Q: What does HISS give for a Ti-on-Hf substitution next to a Mg-on-Hf substitution in monoclinic HfO2 (μ_tot(q = -2) = 0 μB, μ_tot(q = -3) = 1 μB) (remark: the pair isn't bound at some charges; the host also self-traps holes; such values missed their lab check)?
A: The emission bandwidth at 0 K for hole capture by a center of charge -3 is 0.60 eV.